Simulation summary

r2SCAN meta-GGA run on CdGa4As4S [Cm] finished: magnetization M = 0.0 μB per atom